At the r²SCAN+rVV10 level, InSbS (No. 8) shows a calculated single-layer band gap of 1.47 eV and a calculated minimum direct band gap of the monolayer of 1.66 eV.